Computed values

LaTaO4 (lanthanum tantalate) (space group I41/amd, tetragonal) by vdW-DF-cx (remark: doubtful) => hole eff. mass (directional harmonic avg.) 1.587 m_0
AlGa3N4 (space group P3m1, trigonal), under uniaxial strain of +0.8% in the [0001] direction by r2SCAN meta-GGA => hole eff. mass (directional harmonic avg.) 0.634 m_0, strain energy per atom 0.762 meV/atom, uniaxial stress (tension positive) 2.943 GPa
GaMgF5 (space group C2/c, monoclinic) by r2SCAN meta-GGA => hole eff. mass (directional harmonic avg.) 3.476 m_0
Al2InP3 (space group C2/m, monoclinic), at 1.5 GPa by SCAN (remark: doubtful) => hole eff. mass (directional harmonic avg.) 0.364 m_0
ZrTeSe4 (space group C2/m), +3% biaxial strain in the (100) plane by v2-sregTM => hole eff. mass (directional harmonic avg.) 0.191 m_0
NbLiSe3 (space group R-3, rhombohedral) by SCAN+rVV10 => hole eff. mass (directional harmonic avg.) 0.613 m_0
CaTiO3 (calcium titanium oxide) (space group P4mm, tetragonal) by DFT (PBEsol) (remark: doubtful) => hole eff. mass (directional harmonic avg.) 1.373 m_0
C10H8I2N2Pt (space group C2/c, monoclinic), at 2 GPa by TM (remark: doubtful) => hole eff. mass (directional harmonic avg.) 2.289 m_0